DFT results

When the (101) C28H22CuN8O6 surface (P-1) (outermost layer H (out of CuH6O2), subsurface H (out of H2O), CH (out of C2H3), CN (out of C2N), N, C2H (out of C3H2), half a layer of C, CH, half a layer of C, N, CH (out of C3H2), C2N, C (out of C2N), CH2 (out of C2H3), C, CO, HO (out of H2O), CuH5O2 (out of CuH6O2) and H2O, from the bulk band edges) is calculated with r2SCAN+rVV10, the EA is 2.99 eV. When the (010) surface of BaRuO4F (P-1) (ending in O over O, from the bulk band edges) is calculated with hybrid DFT (HSE06), the EA is 6.39 eV. We ran r2SCAN+rVV10 on the (100) surface of Ba5Fe4S11 (Pmn21) (ending in S over Ba and BaS, from the bulk band edges) and found that its EA is 3.61 eV. We ran DFT (r2SCAN) on the (001) Al4TiO8 surface (C2/m) (outermost layer O, subsurface Al, from the bulk band edges) and found that its EA is 5.79 eV. When the (100) AgVP2S6 surface (P2/c) (outermost layer S, subsurface 2 S, from the bulk band edges) is calculated with hybrid DFT (HSE06), the EA is 5.03 eV. We ran hybrid DFT (HSE06) on the (211) α-CsCl surface (outermost layer CsCl, subsurface CsCl, from the bulk band edges) and found that its EA is -0.04 eV. We ran r2SCAN+rVV10 on the (110) ZnIn2SnSb4 surface (I-42m) (outermost layer Sb, subsurface 2 In, from the bulk band edges) and found that its EA is 4.50 eV. We ran DFT (r2SCAN) on the (101) Al2GeSe surface (I-42d) (outermost layer half a layer of Al, subsurface Ge, from the bulk band edges) and found that its EA is 3.65 eV. We ran r2SCAN+U on the (11-1) surface of MnP2O6 (C2/c) (ending in O over Mn (out of MnO), O (out of PO), PO2, O, O, P2O (out of P2O2) and O, from the bulk band edges) and found that its EA is 3.19 eV. When the (101) Sr3Lu2O6 surface (I4/mmm) (outermost layer O, subsurface Lu, from the bulk band edges) is calculated with hybrid DFT (HSE06), the EA is 0.72 eV. When the (110) antifluorite Li2Se surface (Fm-3m) (outermost layer half a layer of Li2Se, subsurface Li2Se, from the bulk band edges) is calculated with hybrid DFT (HSE06), the EA is 1.87 eV. When the (001) surface of K2MoO4 (C2/m) (ending in 2 O over KMo, from the bulk band edges) is calculated with DFT (r2SCAN), the EA is 2.49 eV. When the (110) Sc3SbO7 surface (C2221) (outermost layer half a layer of O, subsurface 2 O, O, Sc2Sb2, O, 2 O, 2 O and O, from the bulk band edges) is calculated with hybrid DFT (HSE06), the EA is 2.56 eV. When the (010) HgZn2Te3 surface (Cc) (outermost layer HgZnTe2, subsurface Te, from the bulk band edges) is calculated with hybrid DFT (HSE06), the EA is 4.09 eV. When the (100) half-Heusler ScNiSb surface (outermost layer half a layer of Ni, subsurface ScSb, from the bulk band edges) is calculated with hybrid DFT (HSE06), the EA is 3.35 eV. We ran hybrid DFT (HSE06) on the (001) Ca4N2S surface (Cmcm) (outermost layer Ca, subsurface N, from the bulk band edges) and found that its EA is 0.87 eV. We ran hybrid DFT (HSE06) on the (100) surface of Zn(BF4)2 (C2/c) (ending in F over F and BF, from the bulk band edges) and found that its EA is 2.81 eV. We ran hybrid DFT (HSE06) on the (100) In4Se3 surface (Pnnm) (outermost layer In, subsurface In and InSe, from the bulk band edges) and found that its EA is 3.76 eV. When the (221) SrAlB3O7 surface (Cmme) (outermost layer half a layer of O, subsurface half a layer of O and BO, from the bulk band edges) is calculated with hybrid DFT (HSE06), the EA is 1.12 eV. We ran r2SCAN+U on the (001) CaFe4O6 surface (Cmcm) (outermost layer O, subsurface Fe, from the bulk band edges) and found that its EA is 4.29 eV. We ran r2SCAN+U on the (01-12) CaMoF6 surface (R-3) (outermost layer F, subsurface 2 F, from the bulk band edges) and found that its EA is 5.41 eV. We ran hybrid DFT (HSE06) on the (101) Mg2CdZnS4 surface (I-42m) (outermost layer half a layer of S, subsurface Mg, from the bulk band edges) and found that its EA is 3.66 eV. We ran DFT (r2SCAN) on the (010) surface of TbRhO3 (Pnma) (ending in half a plane of Rh over O, from the bulk band edges) (remark: 4f levels left out) and found that its EA is 4.85 eV. When the (001) K2NaFeO3 surface (Cmme) (outermost layer half a layer of Na, subsurface K, from the bulk band edges) is calculated with r2SCAN+U, the EA is -0.49 eV. When the (100) SrMgB2O5 surface (P21/c) (outermost layer O, subsurface O and SrB, from the bulk band edges) is calculated with DFT (r2SCAN), the EA is 0.85 eV. We ran DFT (r2SCAN) on the (100) Ge2SiO6 surface (C2/c) (outermost layer half a layer of Ge2O2, subsurface 2 O, from the bulk band edges) and found that its EA is 3.32 eV. We ran DFT (r2SCAN) on the (20-1) K2MoO3S surface (C2/m) (outermost layer K, subsurface KOS, from the bulk band edges) and found that its EA is 1.60 eV. We ran r2SCAN+U on the (10-1) NaMnF4 surface (P21/c) (outermost layer F, subsurface F and NaMn, from the bulk band edges) and found that its EA is 5.43 eV. We ran hybrid DFT (HSE06) on the (100) Mg(NO3)2 surface (Pa-3) (outermost layer half a layer of Mg, subsurface O, from the bulk band edges) and found that its EA is 3.46 eV. We ran DFT (r2SCAN) on the (121) surface of GdAlO3 (Imma) (ending in 2 O over O, from the bulk band edges) and found that its EA is 2.55 eV. We ran hybrid DFT (HSE06) on the (010) Sc2V2O7 surface (P-1) (outermost layer O, subsurface O, Sc, V, O and O, from the bulk band edges) and found that its EA is 3.25 eV. We ran r2SCAN+U on the (310) surface of Ca2Ni3O8 (C2/m) (ending in O over O and Ni, from the bulk band edges) and found that its EA is 4.45 eV.